DFT results

## trigonal Al2NP in P3m1
GGA-PBEsol results
elastic constant C44: 48.81 GPa
Poisson's ratio (Hill average): 0.293
Vickers hardness (empirical estimate): 8.455 GPa
longitudinal speed of sound in a polycrystal: 8.346 km/s
transverse speed of sound in a polycrystal: 4.513 km/s
elastic Debye temperature: 608.9 K

## tetragonal GaYN2 in P4/mmm
SevenNet-0 (machine-learned potential) results
elastic constant C44: 93.97 GPa

## trigonal LuYO3 in P3m1
SevenNet-l3i5 (machine-learned potential) results
elastic constant C44: 75.42 GPa
Poisson's ratio (Hill average): 0.387
longitudinal speed of sound in a polycrystal: 4.970 km/s
transverse speed of sound in a polycrystal: 2.133 km/s
elastic Debye temperature: 302.6 K

## PtHgSeTe in P4/mmm
PET-OMAD-S (machine-learned potential) results
elastic constant C44: 12.18 GPa
Poisson's ratio (Hill average): 0.386

## rhombohedral CoFeO3 in R-3
PET-OMat-S (machine-learned potential) results
elastic constant C44: 110.0 GPa
Poisson's ratio (Hill average): 0.278
longitudinal speed of sound in a polycrystal: 7.572 km/s
transverse speed of sound in a polycrystal: 4.198 km/s
elastic Debye temperature: 655.4 K

## trigonal Hg4S3Se in P3m1
MACE-MPA-0 (machine-learned potential) results
elastic constant C44: 11.64 GPa

## rhombohedral lithium bismuthate in R-3c
SevenNet-0 (machine-learned potential) results
elastic constant C44: 59.05 GPa
Poisson's ratio (Hill average): 0.278
longitudinal speed of sound in a polycrystal: 4.915 km/s
transverse speed of sound in a polycrystal: 2.727 km/s
elastic Debye temperature: 387.8 K

## Fe2CuNi in R-3m
SevenNet-0 (machine-learned potential) results
elastic constant C44: 36.23 GPa
Poisson's ratio (Hill average): 0.324
longitudinal speed of sound in a polycrystal: 5.277 km/s
transverse speed of sound in a polycrystal: 2.695 km/s
elastic Debye temperature: 401.4 K